Computed values

Q: What does r2SCAN+rVV10 on rescaled r2SCAN geometries give for H trapped at a vacancy of Sc in Al₃Sc in Pm-3m, #221 (remark: not checked against measurements)?
A: The base-10 logarithm of the number of vacancies per host atom needed to bind half of the hydrogen atoms at 100 °C is -3.1, the base-10 logarithm of the number of vacancies per host atom needed to bind half of the hydrogen atoms at 400 °C is -2.0 and the base-10 logarithm of the number of vacancies per host atom needed to bind half of the hydrogen atoms at 800 °C is -1.5.

Task: estimate the r2SCAN+rVV10 on rescaled r2SCAN geometries result for H trapped at a vacancy of Hf in HfN in Fm-3m, #225 (remark: not checked against measurements).
Answer: base-10 logarithm of the number of vacancies per host atom needed to bind half of the hydrogen atoms at 100 °C -4.3, base-10 logarithm of the number of vacancies per host atom needed to bind half of the hydrogen atoms at 400 °C -2.9 and base-10 logarithm of the number of vacancies per host atom needed to bind half of the hydrogen atoms at 800 °C -2.2

Task: estimate the PBEsol on rescaled r2SCAN geometries result for H trapped at a vacancy of Si in Ni₂Si in Pnma, #62 (remark: not checked against measurements).
Answer: base-10 logarithm of the number of vacancies per host atom needed to bind half of the hydrogen atoms at 100 °C -15.4, base-10 logarithm of the number of vacancies per host atom needed to bind half of the hydrogen atoms at 400 °C -8.7 and base-10 logarithm of the number of vacancies per host atom needed to bind half of the hydrogen atoms at 800 °C -5.5

Q: What does r2SCAN+rVV10 on rescaled r2SCAN geometries give for H trapped at a vacancy of N in Ti2CN in I41/amd (remark: not checked against measurements)?
A: The base-10 logarithm of the number of vacancies per host atom needed to bind half of the hydrogen atoms at 100 °C is -31.9, the base-10 logarithm of the number of vacancies per host atom needed to bind half of the hydrogen atoms at 400 °C is -17.7 and the base-10 logarithm of the number of vacancies per host atom needed to bind half of the hydrogen atoms at 800 °C is -11.2.

Q: What does DFT-r2SCAN give for H trapped at a vacancy of Si in TiSi2 in Fddd (remark: not checked against measurements)?
A: The base-10 logarithm of the number of vacancies per host atom needed to bind half of the hydrogen atoms at 100 °C is -10.9, the base-10 logarithm of the number of vacancies per host atom needed to bind half of the hydrogen atoms at 400 °C is -6.1 and the base-10 logarithm of the number of vacancies per host atom needed to bind half of the hydrogen atoms at 800 °C is -3.9.

Task: estimate the DFT-r2SCAN result for H trapped at a vacancy of Al in CuAl2 in I4/mcm (remark: not checked against measurements).
Answer: base-10 logarithm of the number of vacancies per host atom needed to bind half of the hydrogen atoms at 100 °C -4.1, base-10 logarithm of the number of vacancies per host atom needed to bind half of the hydrogen atoms at 400 °C -2.3 and base-10 logarithm of the number of vacancies per host atom needed to bind half of the hydrogen atoms at 800 °C -1.5

Q: What does DFT-r2SCAN give for H trapped at a vacancy of Ru in AlRu in Pm-3m, #221 (remark: not checked against measurements)?
A: The base-10 logarithm of the number of vacancies per host atom needed to bind half of the hydrogen atoms at 100 °C is -8.1, the base-10 logarithm of the number of vacancies per host atom needed to bind half of the hydrogen atoms at 400 °C is -4.7 and the base-10 logarithm of the number of vacancies per host atom needed to bind half of the hydrogen atoms at 800 °C is -3.1.

Q: What does r2SCAN+rVV10 on rescaled r2SCAN geometries give for H trapped at a vacancy in Nb in Im-3m, #229 (remark: not checked against measurements)?
A: The base-10 logarithm of the number of vacancies per host atom needed to bind half of the hydrogen atoms at 100 °C is -5.8, the base-10 logarithm of the number of vacancies per host atom needed to bind half of the hydrogen atoms at 400 °C is -3.4 and the base-10 logarithm of the number of vacancies per host atom needed to bind half of the hydrogen atoms at 800 °C is -2.4.

Task: estimate the RPBE on rescaled r2SCAN geometries result for H trapped at a vacancy of Al in Ni2Al3 in P-3m1 (the lowest of the inequivalent Al sites) (remark: not checked against measurements; includes the vacancy's move to another kind of site).
Answer: base-10 logarithm of the number of vacancies per host atom needed to bind half of the hydrogen atoms at 100 °C -10.3, base-10 logarithm of the number of vacancies per host atom needed to bind half of the hydrogen atoms at 400 °C -6.3 and base-10 logarithm of the number of vacancies per host atom needed to bind half of the hydrogen atoms at 800 °C -4.5

Q: What does RPBE on rescaled r2SCAN geometries give for H trapped at a vacancy of N in MoN in Pnma (remark: not checked against measurements)?
A: The base-10 logarithm of the number of vacancies per host atom needed to bind half of the hydrogen atoms at 100 °C is -31.8, the base-10 logarithm of the number of vacancies per host atom needed to bind half of the hydrogen atoms at 400 °C is -17.8 and the base-10 logarithm of the number of vacancies per host atom needed to bind half of the hydrogen atoms at 800 °C is -11.4.

Task: estimate the r2SCAN+rVV10 on rescaled r2SCAN geometries result for H trapped at a vacancy of Ni in NiSi in Pnma (remark: not checked against measurements).
Answer: base-10 logarithm of the number of vacancies per host atom needed to bind half of the hydrogen atoms at 100 °C -5.1, base-10 logarithm of the number of vacancies per host atom needed to bind half of the hydrogen atoms at 400 °C -3.1 and base-10 logarithm of the number of vacancies per host atom needed to bind half of the hydrogen atoms at 800 °C -2.2

Task: estimate the PBEsol on rescaled r2SCAN geometries result for H trapped at a vacancy of Ta in Ta2N in P-31m (remark: not checked against measurements).
Answer: base-10 logarithm of the number of vacancies per host atom needed to bind half of the hydrogen atoms at 100 °C -7.8, base-10 logarithm of the number of vacancies per host atom needed to bind half of the hydrogen atoms at 400 °C -4.4 and base-10 logarithm of the number of vacancies per host atom needed to bind half of the hydrogen atoms at 800 °C -2.7

Q: What does RPBE on rescaled r2SCAN geometries give for H trapped at a vacancy of Ti in AlTi in P4/mmm, #123 (remark: not checked against measurements; run without spin, though r2SCAN would give the crystal moments)?
A: The base-10 logarithm of the number of vacancies per host atom needed to bind half of the hydrogen atoms at 100 °C is -3.7, the base-10 logarithm of the number of vacancies per host atom needed to bind half of the hydrogen atoms at 400 °C is -2.5 and the base-10 logarithm of the number of vacancies per host atom needed to bind half of the hydrogen atoms at 800 °C is -1.9.

Q: What does RPBE on rescaled r2SCAN geometries give for H trapped at a vacancy of Zr in ZrN in Fm-3m (remark: not checked against measurements)?
A: The base-10 logarithm of the number of vacancies per host atom needed to bind half of the hydrogen atoms at 100 °C is -10.5, the base-10 logarithm of the number of vacancies per host atom needed to bind half of the hydrogen atoms at 400 °C is -6.3 and the base-10 logarithm of the number of vacancies per host atom needed to bind half of the hydrogen atoms at 800 °C is -4.4.

Q: What does PBEsol on rescaled r2SCAN geometries give for H trapped at a vacancy of B in B₂Ti in P6/mmm, #191 (remark: not checked against measurements)?
A: The base-10 logarithm of the number of vacancies per host atom needed to bind half of the hydrogen atoms at 100 °C is -24.0, the base-10 logarithm of the number of vacancies per host atom needed to bind half of the hydrogen atoms at 400 °C is -13.7 and the base-10 logarithm of the number of vacancies per host atom needed to bind half of the hydrogen atoms at 800 °C is -8.9.

Task: estimate the r2SCAN on rescaled RPBE geometries result for H trapped at a vacancy in Co in Fm-3m, #225 (ferromagnetic) (remark: not checked against measurements; this functional tends to overestimate metals' moments).
Answer: base-10 logarithm of the number of vacancies per host atom needed to bind half of the hydrogen atoms at 100 °C -5.8, base-10 logarithm of the number of vacancies per host atom needed to bind half of the hydrogen atoms at 400 °C -3.7 and base-10 logarithm of the number of vacancies per host atom needed to bind half of the hydrogen atoms at 800 °C -2.7

Q: What does RPBE on rescaled r2SCAN geometries give for H trapped at a vacancy of N in NV in P-6m2, #187 (remark: not checked against measurements)?
A: The base-10 logarithm of the number of vacancies per host atom needed to bind half of the hydrogen atoms at 100 °C is -14.0, the base-10 logarithm of the number of vacancies per host atom needed to bind half of the hydrogen atoms at 400 °C is -8.0 and the base-10 logarithm of the number of vacancies per host atom needed to bind half of the hydrogen atoms at 800 °C is -5.3.

Task: estimate the RPBE on rescaled r2SCAN geometries result for H trapped at a vacancy in Rh in Fm-3m, #225 (remark: not checked against measurements).
Answer: base-10 logarithm of the number of vacancies per host atom needed to bind half of the hydrogen atoms at 100 °C -5.7, base-10 logarithm of the number of vacancies per host atom needed to bind half of the hydrogen atoms at 400 °C -3.5 and base-10 logarithm of the number of vacancies per host atom needed to bind half of the hydrogen atoms at 800 °C -2.4

Task: estimate the DFT-r2SCAN result for H trapped at a vacancy of Al in IrAl in Pm-3m (remark: not checked against measurements; the real crystal is probably full of vacancies, unlike this ideal one).
Answer: base-10 logarithm of the number of vacancies per host atom needed to bind half of the hydrogen atoms at 100 °C -14.8, base-10 logarithm of the number of vacancies per host atom needed to bind half of the hydrogen atoms at 400 °C -8.7 and base-10 logarithm of the number of vacancies per host atom needed to bind half of the hydrogen atoms at 800 °C -5.8

Q: What does RPBE on rescaled r2SCAN geometries give for H trapped at a vacancy of C in AlCTi₂ in P6₃/mmc, #194 (remark: not checked against measurements)?
A: The base-10 logarithm of the number of vacancies per host atom needed to bind half of the hydrogen atoms at 100 °C is -6.9, the base-10 logarithm of the number of vacancies per host atom needed to bind half of the hydrogen atoms at 400 °C is -3.9 and the base-10 logarithm of the number of vacancies per host atom needed to bind half of the hydrogen atoms at 800 °C is -2.5.

Q: What does DFT-r2SCAN give for H trapped at a vacancy of Sc in AlSc in Pm-3m, #221 (remark: not checked against measurements)?
A: The base-10 logarithm of the number of vacancies per host atom needed to bind half of the hydrogen atoms at 100 °C is -2.1, the base-10 logarithm of the number of vacancies per host atom needed to bind half of the hydrogen atoms at 400 °C is -1.5 and the base-10 logarithm of the number of vacancies per host atom needed to bind half of the hydrogen atoms at 800 °C is -1.2.

Q: What does RPBE on rescaled r2SCAN geometries give for H trapped at a vacancy of V in NV₂ in P-31m, #162 (remark: not checked against measurements)?
A: The base-10 logarithm of the number of vacancies per host atom needed to bind half of the hydrogen atoms at 100 °C is -3.3, the base-10 logarithm of the number of vacancies per host atom needed to bind half of the hydrogen atoms at 400 °C is -2.2 and the base-10 logarithm of the number of vacancies per host atom needed to bind half of the hydrogen atoms at 800 °C is -1.7.

Q: What does DFT-r2SCAN give for H trapped at a vacancy of Al in AlN₂Ti in I4₁/amd, #141 (remark: not checked against measurements; the lone vacancy reconstructs, with one Ti atom moved from its own site to a site of Al)?
A: The base-10 logarithm of the number of vacancies per host atom needed to bind half of the hydrogen atoms at 100 °C is -29.0, the base-10 logarithm of the number of vacancies per host atom needed to bind half of the hydrogen atoms at 400 °C is -16.2 and the base-10 logarithm of the number of vacancies per host atom needed to bind half of the hydrogen atoms at 800 °C is -10.2.

Task: estimate the RPBE on rescaled r2SCAN geometries result for H trapped at a vacancy in Pd in Fm-3m, #225 (remark: not checked against measurements; run without spin, though r2SCAN would give the crystal moments).
Answer: base-10 logarithm of the number of vacancies per host atom needed to bind half of the hydrogen atoms at 100 °C -1.4, base-10 logarithm of the number of vacancies per host atom needed to bind half of the hydrogen atoms at 400 °C -0.6 and base-10 logarithm of the number of vacancies per host atom needed to bind half of the hydrogen atoms at 800 °C -0.2